Calculated properties

R8 germanium, 2.5 GPa; DFT-LDA; density of states within about 0.2 eV of the Fermi level 0.105 states/eV per atom